First-principles data

MgHfPtZn (F4̄3m, #216) / DFT (LDA) / density of states within about 0.2 eV of the Fermi energy 0.440 states/eV per atom / average vF 4.220 10⁵ m/s / GH 51.91 GPa / Young's modulus (Voigt–Reuss–Hill average) 139.3 GPa / second-order elastic constant C11 180.0 GPa / second-order elastic constant C12 129.6 GPa